Computed values

TlSn₂Br₅ (No. 140) by r2SCAN+rVV10 → formation enthalpy -0.9 eV atom⁻¹
VMo₇ (No. 123) by r²SCAN → formation enthalpy -0.1 eV atom⁻¹
CuAuB₂Se₄ (No. 82) by r²SCAN → formation enthalpy -0.1 eV atom⁻¹
HgBe₂Te₃ (No. 44) by r²SCAN → formation enthalpy -0.3 eV atom⁻¹
Be₁₂SiB₆ (No. 25) by r²SCAN → formation enthalpy 0.0 eV atom⁻¹
AgBiO₂ (No. 39) by optB86b-vdW → formation enthalpy -0.8 eV atom⁻¹
VMnCo₄Ge₂ (No. 123) by r²SCAN → formation enthalpy -0.3 eV atom⁻¹
InI₃ (No. 12) by r²SCAN → formation enthalpy -0.6 eV atom⁻¹; vs observed: InI3 (P21/c): formation enthalpy = -238 kJ/mol (298 K)
In₂AsTe₄ (No. 166) by rVV10 → formation enthalpy -0.1 eV atom⁻¹
Dy₃PbB (No. 221) by GGA-PBEsol → formation enthalpy -0.4 eV atom⁻¹
Ta5Nb4Ni28 (P21/m) by r²SCAN → formation enthalpy -0.3 eV atom⁻¹
Ta₁₆B₁₅ (No. 35) by r²SCAN → formation enthalpy -0.8 eV atom⁻¹
ScHfPS₂ (No. 156) by r²SCAN → formation enthalpy -1.7 eV atom⁻¹
K₂Hf₃O₆(O₂) (No. 11) by r2SCAN0 → formation enthalpy -3.0 eV atom⁻¹
Ca12Al8Sb15As (Pm) by r²SCAN → formation enthalpy -0.9 eV atom⁻¹
BaPbHf₂S₆ (No. 31) by HSEsol → formation enthalpy -1.7 eV atom⁻¹